An O atom (bonded to 1 In and 2 Ga; 2.77 Å from the defect) at interstitial H (charge +1; as a hydroxyl; nearest metals Ga at 2.4 Å, In at 2.5 Å, In at 2.7 Å, In at 2.9 Å and In at 3.0 Å) in glassy InGaZnO4 was studied in DFT-r2SCAN (remark: such values missed their lab check; a learned potential made the glass), where its C_Q(¹⁷O) equals 5.35 MHz and its quadrupolar asymmetry equals 0.12.